[HSE06] GaZn2Sc3 in P-3m1, trigonal, biaxially strained by +1.6% in the (0001) plane, cell otherwise fixed: theoretical band gap = 0.00 eV
[SOGGA] Cu2Mg3Se5 in R-3m, rhombohedral: theoretical band gap = 0.00 eV
[TPSSh] Rb2N3I in P4/mbm, tetragonal: theoretical band gap = 4.98 eV
[B1WC] Sr2TeI2 in P-3m1, trigonal, (0001) plane strained biaxially by -1%: theoretical band gap = 3.54 eV
[optB88-vdW] KCsH2S2 in Pm, monoclinic, (100) plane strained biaxially by -1%: theoretical band gap = 2.91 eV
[WC] Cu2BeSiS4 in I-42m, tetragonal: theoretical band gap = 1.52 eV
[HSE06] TiGe in P-6m2, hexagonal, lattice fixed to that of SnGe: theoretical band gap = 0.00 eV
[DD-RSH-CAM] h-BN in P63/mmc, -0.5% uniaxial strain along [11-20]: theoretical band gap = 6.58 eV [experiment: unstrained BN (hexagonal, P63/mmc): band gap 6.0 eV (direct)]
[LDA] TiMoS4 in R3m, -2.4% uniaxial strain along [1-100]: theoretical band gap = 0.00 eV
[PBEsol] AlIrTaLi in F-43m, cubic: theoretical band gap = 0.43 eV
[B3LYP] Ti2Pd2GeSi in R3m: theoretical band gap = 1.52 eV
[HSE06] RaSrSTe in R3m: theoretical band gap = 2.51 eV
[SCAN] cassiterite (tin dioxide): theoretical band gap = 1.68 eV [experiment: band gap 3.5 eV (n-type electrode)]
[HSE12s] Sc8Zr2ZnHg in I4/mmm: theoretical band gap = 0.00 eV
[PBEsol] HgCs2Po2 in C2/m, monoclinic, under uniaxial strain of +0.5% in the [001] direction: theoretical band gap = 0.77 eV
[LDA] Sn2Pb3Se2Te3 in R3m (remark: doubtful: the gap is so narrow that the bands may be crossed or inverted): theoretical band gap = 0.13 eV